First-principles data

hydrogen interstitial near the interface between monoclinic HfO₂(001) and amorphous SiO₂, 1.6 Å from interface 1 in a-SiO₂, bonded to 1 O for q = +1 and to 1 Si for q = -1 by r2SCAN (remark: one site in one model; shallow levels aren't counted; includes a wider rearrangement of the stack) -> stable charge state with the Fermi level at the VBM of monoclinic HfO₂ 1 e, charge state of lowest formation energy, Fermi level at the CBM of monoclinic HfO₂ -1 e